Computed values

Within r2SCAN, La$_2$Ni$_3$As$_4$ [P$\bar{4}$m2] is found to have a nearest-neighbour bond length d(Ni–As) of 2.35 Å and a nearest-neighbour bond length d(La–Ni) of 3.10 Å.

SrPtGe [P213] was studied in r2SCAN, where its nearest-neighbour bond length d(Pt–Ge) equals 2.40 Å and its nearest-neighbour bond length d(Sr–Pt) equals 3.26 Å.

Within r2SCAN, Y$_3$Pt$_{12}$Ga [P4/mmm] is found to have a nearest-neighbour bond length d(Pt–Ga) of 2.73 Å, a NN Pt–Pt separation of 2.73 Å and a nearest-neighbour bond length d(Y–Pt) of 2.88 Å.

HfGe [Pnma] was studied in r2SCAN, where its NN Ge–Ge separation equals 2.66 Å and its nearest-neighbour bond length d(Hf–Ge) equals 2.70 Å.